formula	space group	functional	result
Mn2Te3O8	C2/c	r2SCAN+U	manganese 3d occupation number per atom 5.2; centroid of the occupied Mn 3d PDOS (E_VBM = 0) -2.16 eV; tellurium 5s occupation number per atom 1.4; centroid of the occupied Te 5s PDOS (E_VBM = 0) -9.19 eV; tellurium 5p occupation number per atom 1.9; centroid of the occupied Te 5p PDOS (E_VBM = 0) -5.07 eV
Fe2(SeO3)3·H2O	P21/c	r2SCAN+U	oxygen 2p occupation number per atom 5.0; centroid of the occupied O 2p PDOS (E_VBM = 0) -2.91 eV
cubic Cr1 Ga1 Mn1 Mo1	F-43m	DFT-r2SCAN	molybdenum 4d occupation number per atom 5.4; barycentre of the filled part of the Mo 4d band referenced to the Fermi energy -2.70 eV; chromium 3d occupation number per atom 5.0; barycentre of the filled part of the Cr 3d band referenced to the Fermi energy -2.17 eV; manganese 3d occupation number per atom 5.6; barycentre of the filled part of the Mn 3d band referenced to the Fermi energy -2.89 eV
monoclinic Na3 Np1 Pb2 Se6	C2/m	r2SCAN+rVV10	lead 6s occupation number per atom 1.9; barycentre of the filled part of the Pb 6s band referenced to the Fermi energy -6.83 eV; lead 6p occupation number per atom 1.6; neptunium 6d occupation number per atom 2.4; neptunium 5f occupation number per atom 3.9; barycentre of the filled part of the Np 5f band referenced to the Fermi energy -0.88 eV
monoclinic Ba3 Hf2 O9 V1	C2/m	r2SCAN+U	oxygen 2p occupation number per atom 5.1; centroid of the occupied O 2p PDOS (E_VBM = 0) -3.00 eV
Sc2Pt4GaAl	P4/mmm	DFT-r2SCAN	scandium 3d occupation number per atom 1.8; barycentre of the filled part of the Sc 3d band referenced to the Fermi energy -3.36 eV; platinum 5d occupation number per atom 9.0; barycentre of the filled part of the Pt 5d band referenced to the Fermi energy -3.81 eV; gallium 4s occupation number per atom 1.2; barycentre of the filled part of the Ga 4s band referenced to the Fermi energy -7.30 eV
Nb5Te8	P312	r2SCAN+rVV10	niobium 4d occupation number per atom 4.4; barycentre of the filled part of the Nb 4d band referenced to the Fermi energy -2.35 eV; tellurium 5s occupation number per atom 1.7; barycentre of the filled part of the Te 5s band referenced to the Fermi energy -11.65 eV; tellurium 5p occupation number per atom 4.2; barycentre of the filled part of the Te 5p band referenced to the Fermi energy -3.35 eV
tetragonal Re1 Ru1 V4	P4/mmm	DFT-r2SCAN	vanadium 3d occupation number per atom 3.9; barycentre of the filled part of the V 3d band referenced to the Fermi energy -2.12 eV; rhenium 5d occupation number per atom 6.0; barycentre of the filled part of the Re 5d band referenced to the Fermi energy -3.04 eV; ruthenium 4d occupation number per atom 7.3; barycentre of the filled part of the Ru 4d band referenced to the Fermi energy -3.44 eV